* triclinic C8H9N5O2S (space group P-1, #2): r2SCAN+rVV10 distance to the next valence band 0.10 eV
* Fr5AuH4 (space group Immm): r2SCAN+rVV10 distance to the next valence band 0.09 eV
* rhombohedral SrGe7P12 (space group R-3, #148): r²SCAN distance to the next valence band 0.42 eV
* orthorhombic SrCaCdP2 (space group Cmc2_1, #36): r2SCAN+rVV10 distance to the next valence band 0.00 eV
* monoclinic LiSr2ScB4O10 (space group P2_1/c, #14): r²SCAN distance to the next valence band 0.00 eV
* orthorhombic Ba2SrBi6Ta6O27 (space group Immm, #71): r²SCAN distance to the next valence band 0.01 eV
* triclinic C14H12N4O4 (space group P-1, #2): r2SCAN+rVV10 distance to the next valence band 0.07 eV
* Cs2K2Cd3O5 (space group P-1): r²SCAN distance to the next valence band 0.01 eV
* monoclinic Ca(NH2SO3)2·4H2O (space group C2/c, #15): r2SCAN+rVV10 distance to the next valence band 0.00 eV
* rhombohedral K2BaCd2H8 (space group R-3m, #166): r²SCAN distance to the next valence band 0.25 eV
* tetragonal YAgSe2 (space group P-42_1m, #113): r²SCAN distance to the next valence band 0.39 eV
* triclinic C15H10BrFO3S (space group P-1, #2): r2SCAN+rVV10 distance to the next valence band 0.12 eV
* monoclinic Sr2PH (space group P2_1/c, #14): r²SCAN distance to the next valence band 0.23 eV
* monoclinic PbP2O6 (space group P2_1/c, #14): r²SCAN distance to the next valence band 0.00 eV
* orthorhombic SrYGa (space group Pnma, #62): r²SCAN distance to the next valence band 0.14 eV
* orthorhombic CaMg2Ti2O7 (space group Imm2, #44): r²SCAN distance to the next valence band 0.00 eV
* NaLiCO3 (space group P1): r²SCAN distance to the next valence band 0.00 eV
* orthorhombic ordered In0.5Al0.5PSe4 (space group P222, #16): r2SCAN+rVV10 distance to the next valence band 0.23 eV
* tetragonal Na2USiO6 (space group P4_2/m, #84): r²SCAN distance to the next valence band 0.00 eV
* hexagonal Ba2RhNbO6 (space group P6_3/mmc, #194): r²SCAN distance to the next valence band 0.00 eV
* triclinic C18H20N4 (space group P-1, #2): r2SCAN+rVV10 distance to the next valence band 0.12 eV
* Rb3Y3SnS8 (space group R-3m): r2SCAN+rVV10 distance to the next valence band 0.00 eV
* CsAg2InBr6 (space group R3): r2SCAN+rVV10 distance to the next valence band 0.00 eV
* tetragonal Rb2K2SI2 (space group I4/mmm, #139): r2SCAN+rVV10 distance to the next valence band 0.00 eV
* monoclinic C10H17N5O5 (space group P2_1, #4): r2SCAN+rVV10 distance to the next valence band 0.00 eV
* monoclinic BaLuF5 (space group C2/c, #15): r²SCAN distance to the next valence band 0.00 eV
* trigonal LiCaBiCl6 (space group P-31c, #163): r2SCAN+rVV10 distance to the next valence band 0.00 eV
* triclinic C14H13N5OZn (space group P-1, #2): r2SCAN+rVV10 distance to the next valence band 0.04 eV
* orthorhombic Rb2SbF5 (space group Cmcm, #63): r²SCAN distance to the next valence band 0.03 eV
* tetragonal LiNdTiO4 (space group P4/nmm, #129): r²SCAN distance to the next valence band 0.00 eV
* tetragonal GaAlTeO6 (space group P4_2nm, #102): r²SCAN distance to the next valence band 0.46 eV
* triclinic (C2H6OS)(CH2Cl2) (space group P-1, #2): r2SCAN+rVV10 distance to the next valence band 0.01 eV